Calculated properties

r2SCAN+rVV10 run on AlVO4 [C2/m, monoclinic] finished: volume = 10.5 Å3/atom
DFT (LDA) run on TaWRu4Pt2 [C2/m, monoclinic] finished: volume = 14.1 Å3/atom
hybrid DFT (HSE06) run on Hf3Sb2 [R-3m, rhombohedral] finished: volume = 24.1 Å3/atom
DFT (r2SCAN) run on Ta4Mo [R-3m, rhombohedral] finished: volume = 17.5 Å3/atom
AM05 run on LiAg2Si [Fm-3m, cubic] finished: volume = 14.7 Å3/atom
DFT-PBEsol run on NbRuIrCo [Pmmm, orthorhombic], P = 1.5 GPa finished: volume = 13.5 Å3/atom
HSEsol+SOC run on Y2Ni2Te [P-6m2, hexagonal] finished: volume = 21.5 Å3/atom
hybrid DFT (HSE06) run on LaLuSbBi [Cm] finished: volume = 32.3 Å3/atom
BLYP run on Ni3SnN [Pm-3m, cubic], -3% biaxial strain parallel to (111) finished: volume = 12.5 Å3/atom
r2SCAN+SOC run on Ru7Rh [P-6m2, hexagonal] finished: volume = 13.5 Å3/atom
SevenNet-0 (machine-learned potential) run on Ta2V2WCr [P4mm, tetragonal] finished: volume = 15.3 Å3/atom
PET-OMat-S (machine-learned potential) run on GaAl2BN4 [I-4] finished: volume = 9.6 Å3/atom